Ba4RhO [P2/m]
functional: r2SCAN+rVV10
net magnetic moment μ: 0.0 μB per atom